monoclinic HfO2 (space group P21/c), Co on Hf's site, net spin 2 μB at charge +1 and 3 μB at charge 0, in a metastable form at charge 0 by HISS (remark: the same atoms are lower as another defect; the spin is unsure; a lower electronic state was found) -> total mass-weighted distortion ΔQ (+1/0) 2.24 amu^½ Å, peak atomic displacement for the +1/0 charge-state pair 0.23 Å
isolated Ir adatom on free-standing 1H-phase monolayer MoS2 with one S vacancy in the top surface, strained biaxially by +2% (tensile), where it lands from above by r2SCAN+rVV10 (remark: this method missed its lab check) -> vertical displacement from the sheet midplane, upward positive 1.69 Å
wurtzite-structure Al0.83Sc0.17N with 4.17% of its cation sites occupied by Y, stress-free, one quasi-random Al38Sc8Y2N48 cell by r2SCAN+rVV10 (remark: this method missed its lab check) -> thickness-extensional coupling factor squared, k_t² 12.3 %
aq. reaction producing CH3COOH + Ge(OH)(SiH3)2(OGeH3) from CH3C(O)OOH + Ge(OH)(GeH3)(SiH3)2, undissociated molecules at 1 mol/L in pure water, no explicit solvent by ωB97M-V/SMD//B3LYP-D4 (remark: checked against only a few measurements) -> Gibbs free energy change for the reaction at 25 °C -363.6 kJ/mol, reaction electronic energy -368.8 kJ/mol
TiAl (space group #123), freestanding 1.83 nm thick membrane with (001) surface orientation, made, indices of the four-atom cell, 9 atomic layers, both faces Al-terminated by RPBE on rescaled r2SCAN geometries (remark: not checked against measurements) -> E − E_bulk per atom (0 K, μ of excess atoms set to that of metallic Al) 0.131 eV per atom, excess energy per unit nominal surface area at 0 K with metallic aluminum as the reference for surplus atoms 1.17 J m-2
S + Au system (two neutral atoms in free space), lowest electronic state found, positive if the Au end is positive by scalar-relativistic r2SCAN -> electric dipole moment μ(r = 0.7 Å) -1.47 D, electric dipole moment μ(r = 0.8 Å) 0.91 D, electric dipole moment μ(r = 0.9 Å) 1.38 D, electric dipole moment μ(r = 1 Å) 0.11 D, electric dipole moment μ(r = 1.1 Å) 0.77 D, electric dipole moment μ(r = 1.2 Å) 1.17 D
zinc-blende InAs (space group F-43m), B on In's site, neutral by HSE06 (partly with r2SCAN force constants) + T-matrix and Boltzmann transport (remark: the same calculation in r2SCAN missed its lab check) -> lattice thermal conductivity (LTC) with 1 × 10^17 defects/cm^3 at T = 300 K 27.2 W/m-K, lattice thermal conductivity at 300 K for a defect concentration of 1 × 10¹⁸ cm⁻³ 27.0 W/m-K, lattice thermal conductivity κ_l (300 K, 1e19 defects/cm³) 25.1 W/m-K, lattice contribution to the thermal conductivity at 300 K with 1 × 10²⁰ defects per cm³ 17.0 W/m-K, lattice thermal conductivity at 300 K for a defect concentration of 1 × 10²¹ cm⁻³ 7.29 W/m-K
Si vacancy near the SiO2/Si0.75Ge0.25(110) interface (Si0.75Ge0.25 strained to Si), 4.5 Å into the Si0.75Ge0.25 from interface 2, at a site bonded to 1 Ge + 3 Si by DFT-r2SCAN (remark: one site in one model; a nearby site is lower; a lower state of another sort isn't counted; a broken-symmetry spin state; the same calculation in HSE06 missed its lab check) -> U_eff (q = +1) 0.30 eV, U_eff (q = -1) 0.36 eV
Al-terminated θ-CuAl2(100) with a flat, clean surface, cut with its top layer 1.09 Å above the next (Al) layer, primitive surface cell by LAK + Boltzmann transport (remark: the same calculation in r2SCAN missed its lab check on pure metals; the bare face reconstructs in a wider cell) -> degree of diffuse electron scattering, 1 - p (0 when purely specular) 0.334, surface-scattering contribution to the resistivity–thickness product per surface, thick-film limit, averaged over current directions 4.97 μΩ cm nm, surface-scattering contribution to the resistivity–thickness product per surface, thick-film limit, current along [001] 3.48 μΩ cm nm, surface-scattering contribution to the resistivity–thickness product per surface, thick-film limit, current along [010] 6.47 μΩ cm nm, diffuse scattering fraction 1 - p before relaxation (0 for specular scattering) 0.367, slope of film resistivity versus inverse thickness per surface, thick-film limit, if surface scattering were fully diffuse 14.87 μΩ cm nm
indium zinc oxide (amorphous, 1 In per 1 Zn), O atom (bonded to 1 In and 3 Zn at 1.93 to 2.12 Å), defect-free, quenched sample 3 by r2SCAN with semicore states (remark: such values missed their lab check; a learned potential made the glass) -> ¹⁷O C_Q 2.83 MHz
NiAl (space group Pm-3m), Ar trapped at a vacancy of Ni by DFT-r2SCAN (remark: not checked against measurements; the small cell strains the interstitial, raising its energy) -> common logarithm of the vacancy content per matrix atom that puts half of the Ar in Ar–vacancy complexes at 100 °C -58.5, common logarithm of the vacancy content per matrix atom that puts half of the Ar in Ar–vacancy complexes at 400 °C -32.3, common logarithm of the vacancy content per matrix atom that puts half of the Ar in Ar–vacancy complexes at 800 °C -20.2
H/Si(001)-(2×1) (fully covered apart from the reacting sites), band of the scissor of SiH2 bonded to Cl and Sn (one mode per cell) at the reacting site after the step SiH2Cl2(g) → SiH2Cl* + Cl* (at the two atoms of one dimer (bare Si and bare Sn)), 2.4 nm² cell by rev-vdW-DF2 (remark: not checked against measurements; the product may have lower forms) -> infrared band strength per cell for out-of-plane polarisation 21 km/mol
H_i defect in amorphous In-Ga-Zn oxide, cation ratio In:Ga:Zn = 1:4:1, 174-atom sample no. 2 by r2SCAN + transition-state theory (remark: a learned potential made the glass; the activation energy is too high, to judge by measurements) -> defect diffusivity at 100 °C in charge state +1, as log10(D in cm²/s) -18.7, defect diffusivity at 200 °C in charge state +1, as log10(D in cm²/s) -15.1, defect diffusivity at 300 °C in charge state +1, as log10(D in cm²/s) -12.8, defect diffusivity at 400 °C in charge state +1, as log10(D in cm²/s) -11.1
MgO (space group #225), in shear on (111) along [1-10], other stresses relaxed by DFT-r2SCAN (remark: past the first instability in r2SCAN) -> Cauchy shear stress τ under 17.5% shear deformation 17.0 GPa, Cauchy shear stress τ under 21% shear deformation 18.4 GPa, Cauchy shear stress τ under 24.5% shear deformation 19.1 GPa, Cauchy shear stress τ under 26.2% shear deformation 19.2 GPa, Cauchy shear stress τ under 28% shear deformation 19.1 GPa, Cauchy shear stress τ under 31.5% shear deformation 18.6 GPa
alpha-Al2O3 (space group #167), point defect In_Al, charge -1, spin 1/2, about C3 symmetry, nucleus: Al with 6 O at 1.85 to 1.99 Å, 4.84 Å from the atom with the most spin, mean of 3 alike by r2SCAN on HSE06 geometries (remark: this charge is never the stable one; the isotropic part lacks core polarization) -> ²⁷Al isotropic hyperfine coupling constant 13.2 MHz, ²⁷Al anisotropic hyperfine constant b (A∥ = a + 2b) 0.34 MHz
gas-phase ion-pair formation e⁻ + ZnMeBr → ZnBr⁻ + CH3⁺ + e⁻ by PBE0-D3(BJ)//ωB97X-D3(BJ) (remark: not checked against measurements) -> thermodynamic energy threshold E_thr at 0 K 10.89 eV